LDA predicts that O-site S in orthorhombic antiperovskite Ba3SiO (sublattice concentration 1/8) (remark: doubtful: it includes the strain energy of another functional's geometry) has a substitution energy of 2.29 eV. TM gives P-site S in CaRhP (calcium rhodium phosphide) (No. 198) (sublattice concentration 1/8) (remark: doubtful: it includes the strain energy of another functional's geometry) a substitution energy of -0.21 eV. PBEsol gives P-site N in Cd3PCl3 (No. 6) (sublattice concentration 1/4) a substitution energy of 1.15 eV. BEEF-vdW gives Ta-site Nb in a sheet of Hf2TaSSe5 (sublattice concentration 1/5) (remark: doubtful: it includes the strain energy of another functional's geometry) a substitution energy of -0.25 eV. HSE06+D3(BJ) predicts that Ta-site Nb (site 2 of 2) in Ta2WMoSe8 (tantalum tungsten molybdenum selenide) (No. 156) (sublattice concentration 1/6) (remark: doubtful: it includes the strain energy of another functional's geometry) has a substitution energy of -0.09 eV. PET-OMat-S (machine-learned potential) gives Ba-site Sr in intermetallic Ba2Ag3GaAl4 (No. 21) (sublattice concentration 1/6) a substitution energy of -0.12 eV. r²SCAN gives Te substituting for S (site 5 of 5) in Mg2Pb5S5Se2 (Cm) (1 in 15) a substitution energy of 0.85 eV. r²SCAN predicts that Si-site As in Ti3SiO (No. 63) (sublattice concentration 1/6) has a substitution energy of -0.35 eV.